Simulation summary

OH-terminated bixbyite In2O3(111) with a bridging OH density of 3.4 nm⁻², surface In atom (bonded to 5 O, and to N of the adsorbate; 1.3 Å below the adsorbate-free surface's top heavy atom) beside the adsorbed product of the step O-H* + SiH2(NEt2)2 → O-SiH2(NEt2)* + HNEt2, coverage = 0.56/nm2 | HSE06 ΔSCF on r2SCAN+rVV10 geometries (remark: its lab check passed, but had no case like this; the product may have lower forms) | core-level In 3d5/2 binding-energy shift (relative to the substrate's own line) 0.21 eV
gaseous indium tribromide (InBr3), In atom (bonded to 3 Br), single molecule in vacuum | all-electron r2SCAN ΔSCF on r2SCAN+rVV10 geometries (remark: its lab check passed, but lacked some of these elements) | core-level In 3d5/2 binding-energy shift (relative to In bonded to 3 C in gaseous InMe3) 2.43 eV
clean InAs(110) surface, surface In atom (bonded to 3 As, and to N of the adsorbate; level with the adsorbate-free surface's top heavy atom) beside the adsorbed product of the step SiH3(NiPr2) → SiH3* + NiPr2*, coverage = 0.64/nm2 | PBEsol ΔSCF on r2SCAN+rVV10 geometries (remark: its lab check passed, but had no case like this; the product may have lower forms) | core-level In 3d5/2 binding-energy shift (relative to the substrate's own line) -0.21 eV
bare (111)-oriented copper surface, In atom (bonded to 3 Cu of the surface) of reacted InI3 (split into In (on Cu) and 3 × I (on Cu)), coverage = 1.14/nm2 | RPBE ΔSCF on r2SCAN+rVV10 geometries (remark: not checked against measurements; other products may be lower) | core-level In 3d5/2 binding-energy shift (relative to In bonded to 3 I in gaseous InI3, after adding the adsorbate-free surface's work function) -3.42 eV